crystal & space group & functional & result \\
\hline
triclinic C$_{14}$H$_{11}$NO$_{2}$ & P$\bar{1}$ & r2SCAN+rVV10 & E_above_hull 227 meV per atom; cohesive energy E$_{c}$ 5.25 eV per atom; density 1.44 g/cm^3 \\
chalcopyrite LiGaTe$_{2}$ & I$\bar{4}$2d & r2SCAN+rVV10 & 4s orbital population per Ga atom (occupied states) 1.1; gallium 4s band centre (filled states only, valence band top at zero) -6.76 eV; 4p orbital population per Ga atom (occupied states) 1.9; 5s orbital population per Te atom (occupied states) 1.7; tellurium 5s band centre (filled states only, valence band top at zero) -10.61 eV; 5p orbital population per Te atom (occupied states) 4.5 \\
trigonal BaSiTeO$_{6}$ & P312 & r²SCAN & EFG tensor eigenvalue V$_{zz}$ for Te 2.93 ×10²¹ V/m²; quadrupole asymmetry parameter for tellurium 0.00; EFG tensor eigenvalue V$_{zz}$ for O 10.1 ×10²¹ V/m²; quadrupole asymmetry parameter for oxygen 0.62; magnitude of C$_{Q}$(O) 6.26 MHz; frequency of the uppermost O NQR line 1.76 MHz \\
rhombohedral Sr$_{3}$CoInO$_{6}$ & R$\bar{3}$c & HSE & computed electronic band gap 4.35 eV \\
clinopyroxene CaFeGe$_{2}$O$_{6}$ & - & r2SCAN+U & E_above_hull 6 meV per atom; density 4.60 g/cm^3 \\
trigonal CoTi$_{3}$S$_{6}$ & P$\bar{3}$1c & r²SCAN & E$_{f}$ -1.41 eV per atom \\
C3H3N7O3 & P-1 & r2SCAN+rVV10 & 2p orbital population per C atom (occupied states) 2.3; carbon 2p band centre (filled states only, valence band top at zero) -5.73 eV; 1s orbital population per H atom (occupied states) 0.6; hydrogen 1s band centre (filled states only, valence band top at zero) -6.27 eV; 2p orbital population per O atom (occupied states) 4.2; oxygen 2p band centre (filled states only, valence band top at zero) -4.25 eV \\
tetragonal Li$_{2}$BaZrS$_{4}$ & I$\bar{4}$2m & r²SCAN & computed electronic band gap 3.05 eV \\
tetragonal NaLiGa$_{2}$Se$_{4}$ & I$\bar{4}$ & r2SCAN+rVV10 & E_above_hull 25 meV per atom; cohesive energy E$_{c}$ 3.45 eV per atom; density 4.07 g/cm^3 \\
monoclinic Ba$_{2}$PdAg$_{2}$ & C2/m & r²SCAN & width of the photon-energy range with hyperbolic dispersion 0.00 eV; mean interband ε″ (800–2500 nm) 20 \\
tetragonal CmZnAsO & P4/nmm & r²SCAN & E_above_hull 0.0 meV per atom; cohesive energy E$_{c}$ 4.67 eV per atom; density 9.36 g/cm^3; total magnetization 0.00 μB per formula unit; SOC-corrected formation energy -1.908 eV per atom \\
Ba2Pd6GaAl & R-3m & r²SCAN & barium 5d density of states at the Fermi energy per eV per barium atom 0.086; palladium 4d density of states at the Fermi energy per eV per palladium atom 0.061; gallium 4s density of states at the Fermi energy per eV per gallium atom 0.002; gallium 4p density of states at the Fermi energy per eV per gallium atom 0.037; aluminum 3p density of states at the Fermi energy per eV per aluminum atom 0.17 \\
monoclinic Ba$_{2}$Pd$_{6}$ZnGe & C2/m & r²SCAN & incompressibility 77 GPa \\
tetragonal Ca$_{2}$AlTaO$_{6}$ & P4mm & r²SCAN & valence-band separation E$_{v1}$ − E$_{v2}$ 0.00 eV \\
trigonal LiUI$_{6}$ & P$\bar{3}$1m & r2SCAN+rVV10 & average Bader volume of Li 4.0 Å^3; average Bader volume of U 20.4 Å^3; average Bader volume of I 48.9 Å^3 \\
orthorhombic V$_{4}$Rh$_{3}$Ir & Pmc2$_{1}$ & r²SCAN & magnetic moment per atom 0.00 Bohr magnetons per atom \\